Calculated properties

compound	symmetry	case	functional	volume per atom [A^3/atom]
Mn6O5F7	C2, No. 5	-	PBE+U	12.0
ordered PbS0.2Te0.8	I4/mmm, No. 139	under an applied pressure of 2 GPa	CHGNet 0.3.0 (machine-learned potential)	32.4